clean Cu₂O(111) surface, ordered monolayer of the amine C4H11N (R-NH2 → RNH2*, R = butyl) / BEEF-vdW on rev-vdW-DF2 geometries (remark: this kind of calculation missed its lab check; a non-stoichiometric surface may be more stable; at one density or more, not every molecule is bonded to the surface; at one density or more, includes a rearrangement of the surface) / packing density with the lowest energy per molecule (out of 3.23 and 4.84) 3.23 molecules/nm²
an interstitial H2 molecule in amorphous In-Ga-Zn oxide (In:Ga:Zn = 2:1:2), mean over sites beside voids / HSE06 (relaxed in HSE06) + transition-state theory with r²SCAN prefactors (remark: a learned potential made the glass; not checked against measurements) / log10 of the lowest-barrier hop's rate per second (charge 0, H2 moves to another place, at 100 °C) 2.5 / log10 of the lowest-barrier hop's rate per second (charge 0, H2 moves to another place, at 250 °C) 5.4 / log10 of the lowest-barrier hop's rate per second (charge 0, H2 moves to another place, at 400 °C) 7.0
atomic O adsorbed on Ru(0001) precovered with 9.8 CO per nm², 1.02 nm² cell / optB88-vdW//rev-vdW-DF2 (remark: the same calculation in rev-vdW-DF2 missed its lab check on clean surfaces) / formation energy (against H2O(g) and H2(g)) -0.22 eV / change in adsorption energy from the clean surface (positive if weaker) 0.46 eV
4H-SiC (P6₃mc, hexagonal), (Hᵢ + Hᵢ) complex, 4H polytype, charge -1, spin 1/2, about C1 symmetry, nucleus: H with 4 Si at 1.79 to 1.83 Å, part of the defect, 3.81 Å from the atom with the most spin / DD-PBE0 on HSE06 geometries (remark: this charge is never the stable one) / isotropic ¹H hyperfine coupling a 23.6 MHz / axial ¹H hyperfine coupling b (A∥ = a + 2b) 1.08 MHz / net spin on the atom (in its Voronoi cell) 0.011 electrons
2H-WS2 (P63/mmc), P on W's site / HSE06 hybrid DFT (remark: this method missed its lab check) / highest stable charge 0.00 e / lowest stable charge -1 e
amorphous oxide with a metal composition of In:Ga:Zn = 1:1:4, Zn atom (bonded to 4 O at 1.93 to 2.00 Å), pristine, quenched model 3 / r²SCAN with semicore states (remark: such values missed their lab check; a learned potential made the glass) / quadrupole coupling C_Q of ⁶⁷Zn 9.6 MHz
In₂O₃ in the amorphous state, O atom (bonded to 3 In; 3.74 Å from the defect) at an O vacancy holding one H (charge +1; as H on metal; the missing O was bonded to 3 In; nearest metals In at 1.9 Å, In at 2.3 Å, In at 2.4 Å, In at 3.4 Å and In at 4.0 Å) / HSE06 on r²SCAN geometries (remark: such values missed their lab check; a learned potential made the glass) / quadrupole coupling C_Q of ¹⁷O 4.54 MHz
gaseous Pt(acac)I, acac: acetylacetonate / ωB97X-D3(BJ) / dipole moment 4.92 D
Hg (P6/mmm), r2SCAN structure / r²SCAN+SOC + Boltzmann transport with a constant relaxation time (remark: the same calculation in r2SCAN missed its lab check on Hall coefficients for a constant mean free path; the lattice has imaginary phonons at 295 K in one or more functionals) / ordinary weak-field Hall coefficient at 295 K (negative if electron-like) (field along a) -6.37 ×10⁻¹⁰ m³/C / ordinary weak-field Hall coefficient at 295 K (negative if electron-like) (field along c) -6.63 ×10⁻¹⁰ m³/C / ordinary weak-field Hall coefficient at 295 K (negative if electron-like) (averaged over directions) -6.46 ×10⁻¹⁰ m³/C
α-cristobalite SiO2(101) with 4.9 single silanols per nm², reaction Hf-O-H* + SiCl4 → Hf-O-SiCl3* + HCl (next cycle's ligand exchange; following O-H* + HfCl4 → O-HfCl3* + HCl and then O-HfCl3* + H2O → O-HfCl2(OH)* + HCl and then O-HfCl2(OH)* + H2O → O-HfCl(OH)2* + HCl and then O-HfCl(OH)2* + H2O → O-Hf(OH)3* + HCl; the grafted Hf is bonded to one O and one OH of the surface), 1.63 nm² cell / transition-state theory on HSE06-D3(BJ)//r²SCAN+rVV10 (remark: r2SCAN+rVV10 missed its lab check on barriers) / log10 of the rate constant of crossing the barrier in s⁻¹ (from an intermediate, 300 °C) 4.4 / log10 of the rate constant of crossing the barrier in s⁻¹ (from an intermediate, 400 °C) 5.6
amorphous Ga-Zn oxide (Ga:Zn = 1:5), Ga atom (bonded to 4 O; 3.73 Å from the defect) at an O vacancy holding one H (charge -1; as H on metal; the missing O was bonded to 4 Zn; nearest metals Zn at 1.4 Å, Zn at 1.6 Å, Zn at 1.8 Å, Zn at 2.2 Å and Zn at 3.6 Å) / HSE06 on r²SCAN geometries (remark: such values missed their lab check; a learned potential made the glass; metals trap two of the electrons, and in HSE06 such forms are almost never as stable as charge +1) / quadrupole coupling C_Q of ⁷¹Ga 12.0 MHz
Co(CH3NC(CH3)NCH2)(Me-amd) adsorbed on Co/Si-terminated CoSi(100), Me-amd: N,N'-dimethylacetamidinate / rev-vdW-DF2 (remark: some starts fell apart, so it may be short-lived) / net Bader charge on the adsorbate -1.75 e / work function change on adsorption (one adsorbate per 1.56 nm²) -1.35 eV / highest harmonic wavenumber of the adsorbate 3061 cm-1
isolated slab with 6 metal-atom layers built from bulk P21/c HfO₂ in the (010) orientation, +1.5% in-plane biaxial strain, unpassivated / r²SCAN+rVV10 (remark: not checked against measurements) / polar displacement of the cations relative to the anions in the film's middle (in-plane magnitude) 0.083 Å / polar displacement of the cations relative to the anions in the film's middle (out-of-plane magnitude) 0.000 Å
polar orthorhombic (Pca21) HfO2 with Ti on 6.25% of the cation sites, (111) film at 0% biaxial strain, one quasi-random Hf30Ti2O64 cell, lowest unconstrained path found for polarization reversal in 32 formula units / GGA-PBEsol (remark: not checked against measurements) / switching barrier 47.1 meV per formula unit
hydroxylated α-Al₂O₃(0001) (15.3 bridging OH/nm²), Ti atom (bonded to 4 Cl, and to 3 O of the surface) of intact adsorbed TiCl4, areal coverage of 0.73 per square nanometer / r²SCAN on r²SCAN+rVV10 geometries (remark: less sure, as electrons probably drifted into a level that the hole pulls down) / Bader charge of Ti (with the core hole, counting its charge) 1.86 e / adsorbate's gain of Bader electrons with the core hole (which overstates the charge transfer) 0.45
amorphous oxide with a metal composition of In:Ga:Zn = 3:1:2, In atom (bonded to 5 O at 2.04 to 2.21 Å), pristine, quenched model 3 / LAK on r²SCAN geometries (remark: such values missed their lab check, which had only other elements; a learned potential made the glass; the sign means little, as η is near 1) / quadrupole coupling C_Q of ¹¹⁵In -279 MHz
amorphous TiO2 with 4.1 OH per nm², reaction O-H* + Ru(EtCp)(dmpd) → O-Ru(EtCp)* + Hdmpd (Ru(EtCp)(dmpd) = (2,4-dimethylpentadienyl)(ethylcyclopentadienyl)ruthenium), 1.46 nm² cell, gas at 10 Pa / transition-state theory on optB88-vdW//r²SCAN+rVV10 (remark: r2SCAN+rVV10 missed its lab check on sticking probabilities; a lower path may exist; one patch of a glass that a learned potential made; the product can fall back, so it assumes a further step that takes 1 s) / log10 of the net rate per site in s⁻¹, ignoring competing reactions (150 °C) -2.5 / log10 of the net rate per site in s⁻¹, ignoring competing reactions (250 °C) 0.8 / log10 of the net rate per site in s⁻¹, ignoring competing reactions (350 °C) 2.3 / log10 of the net rate per site in s⁻¹, ignoring competing reactions (450 °C) 2.5
conversion of adsorbed AlH(CH₃)₂ and adsorbed IrCl(CO)₃ into adsorbed AlH(CH₃)₂Cl and adsorbed Ir(CO)₃ on Al/Ir-terminated IrAl(110) / optB88-vdW//rev-vdW-DF2 (remark: the same calculation in rev-vdW-DF2 missed its lab check; a bond is so stretched that an adsorbate may be little more than its pieces; the barrier may be far too high, as the path may not begin at the reactant's lowest pose; only an estimate, as no saddle converged) / activation barrier from the separately adsorbed reactants 0.78 eV
Ir(111) with a quarter monolayer of O adsorbed at fcc hollows in a (2×2) pattern, surface Ir atom (bonded to 9 Ir, and to Co of the adsorbate; 1.2 Å below the adsorbate-free surface's top heavy atom; one of 2 alike) beside intact adsorbed CoCp(CO)2, areal coverage of 0.98 per square nanometer / PBEsol ΔSCF on r²SCAN+rVV10 geometries (remark: its lab check passed, but had no case like this; partly dissociated, with a bond stretched by over 18%; at best metastable, as a reacted form is lower; a bond of the surface opens) / core-level Ir 4f7/2 binding energy (from the Fermi level, calibrated to one measured line) 60.51 eV / core-level Ir 4f7/2 binding-energy shift (relative to the substrate's own line) -0.29 eV
diamond cubic Si (Fd3̄m, cubic), point defect Cr_Si, minimum-energy configuration at every charge state / DD-r²SCAN / isotropic principal value of the elastic dipole (positive if it expands the crystal) (charge 0) 2.7 eV
gaseous As(CF3), name: (trifluoromethyl)arsenic / binary-encounter-Bethe (BEB) theory on Hartree-Fock orbitals with an ωB97M-V threshold (remark: not checked against measurements) / peak total electron-impact ionization cross section 7.52 Å² / electron energy at the peak of the ionization cross section 92 eV
tetragonal (P42/nmc) ZrO2 with Sc on 12.5% of the cation sites and Nb on 12.5% of the cation sites, stress-free, one quasi-random Zr24Sc4Nb4O64 cell / r²SCAN+rVV10 / density 5.870 g/cm³ / effective polar phonon frequency 218 cm-1
gas-phase ligand exchange ScCp2Cl + BH3 → ScHCp2 + BH2Cl / PW6B95-D3(BJ)//ωB97X-D3(BJ) (remark: not checked against measurements) / reaction enthalpy at 298 K 117.4 kJ/mol
the gas-phase dissociative electron attachment e⁻ + SiOF → SiF⁻ + O / ωB97M-V//ωB97X-D3(BJ) (remark: not checked against measurements) / thermochemical threshold energy at 0 K 4.85 eV